defect chalcopyrite cadmium gallium telluride by r2SCAN+rVV10 -> E<sub>form</sub> -0.44 eV atom⁻¹
RbVO2F2 (Amm2) by r²SCAN -> E<sub>form</sub> -2.84 eV atom⁻¹
LuHg<sub>3</sub> intermetallic (Cmcm) by r²SCAN -> E<sub>form</sub> -0.32 eV atom⁻¹
USb2O6 (C2/m) by r2SCAN+rVV10 -> E<sub>form</sub> -2.29 eV atom⁻¹
Na2AgP (Cmcm) by r²SCAN -> E<sub>form</sub> -0.43 eV atom⁻¹
YNi<sub>2</sub> intermetallic (I4/mmm) by r²SCAN -> E<sub>form</sub> -0.31 eV atom⁻¹
Cs<sub>2</sub>RbAlAs<sub>2</sub> (cesium rubidium aluminum arsenide) (Ibam) by r2SCAN+rVV10 -> E<sub>form</sub> -0.68 eV atom⁻¹
Cs1 O8 P2 Ta1 (#148) by r²SCAN -> E<sub>form</sub> -2.68 eV atom⁻¹
ThAuIn intermetallic (P-62m) by r²SCAN -> E<sub>form</sub> -0.68 eV atom⁻¹
TlCdAsTe3 (R3m) by r²SCAN -> E<sub>form</sub> -0.22 eV atom⁻¹
Zr3Ga (I-4) by r²SCAN -> E<sub>form</sub> -0.36 eV atom⁻¹
LaAlSi (I41md) by r²SCAN -> E<sub>form</sub> -0.74 eV atom⁻¹
HfVAl5Si (Pmm2) by PBE -> E<sub>form</sub> -0.31 eV atom⁻¹
Cd2AsI (I-42d) by r2SCAN+rVV10 -> E<sub>form</sub> -0.35 eV atom⁻¹
Sr4NiPtCu2 (P-6m2) by r²SCAN -> E<sub>form</sub> -0.27 eV atom⁻¹
AgScP<sub>2</sub>Se<sub>6</sub> (P-31c) by HSE06+D3 -> E<sub>form</sub> -0.64 eV atom⁻¹
Rb<sub>2</sub>SrBeI<sub>6</sub> (rubidium strontium beryllium iodide) (C2/c) by r²SCAN -> E<sub>form</sub> -1.46 eV atom⁻¹
Rb<sub>2</sub>Zn<sub>4</sub>As<sub>3</sub>H (P-3m1) by r2SCAN+D3 -> E<sub>form</sub> -0.34 eV atom⁻¹
Cs<sub>2</sub>RbLuF<sub>6</sub> (cesium rubidium lutetium fluoride) (Fm-3m) by r2SCAN+rVV10 -> E<sub>form</sub> -3.60 eV atom⁻¹
MgGa<sub>2</sub>Te<sub>2</sub> (magnesium gallium telluride) (R-3m) by rev-vdW-DF2 -> E<sub>form</sub> -0.32 eV atom⁻¹
ZrV2H6 (I4/mmm), no spin by r²SCAN -> E<sub>form</sub> -0.35 eV atom⁻¹
CuAlI<sub>4</sub> (copper aluminum iodide) (P-43m) by r2SCAN+rVV10 -> E<sub>form</sub> -0.36 eV atom⁻¹
Ba2AgO3 (Immm) by r²SCAN -> E<sub>form</sub> -2.05 eV atom⁻¹
LiNbRhAl intermetallic (P4/nmm) by r²SCAN -> E<sub>form</sub> -0.45 eV atom⁻¹
Sc3Se8 (R-3) by r²SCAN -> E<sub>form</sub> -1.17 eV atom⁻¹
vanadyl hydroxide (Amm2) by r2SCAN+D4 -> E<sub>form</sub> -1.86 eV atom⁻¹
cesium metaarsenite (C2/m) by r2SCAN+rVV10 -> E<sub>form</sub> -1.62 eV atom⁻¹
Mg<sub>2</sub>HfTl intermetallic (P4/mmm) by r²SCAN -> E<sub>form</sub> -0.02 eV atom⁻¹
NbNiP8 (P-31c) by PBEsol -> E<sub>form</sub> -0.42 eV atom⁻¹
Cs<sub>2</sub>ZnF<sub>4</sub> (cesium zinc fluoride) (I4/mmm) by r2SCAN+rVV10 -> E<sub>form</sub> -2.90 eV atom⁻¹
thallium antimony sulfide (C2/c) by optB86b-vdW -> E<sub>form</sub> -0.36 eV atom⁻¹
Fe3PtAl2 (P-3m1) by PBE -> E<sub>form</sub> -0.43 eV atom⁻¹